Calculated properties

orthorhombic Fe12Ga3Ge in Imm2; r2SCAN meta-GGA; near-Fermi-level density of states (DOS, window half-width ≈ 0.4 eV) 0.569 states/eV per atom; spin polarization P close to the Fermi level -35.14 %; largest atomic spin magnetic moment 2.527 Bohr magnetons
tetragonal Co2RuTa in I4/mmm; r2SCAN meta-GGA; lowest q = 0 optical phonon frequency ν_opt (minus sign if imaginary) 159.5 cm^-1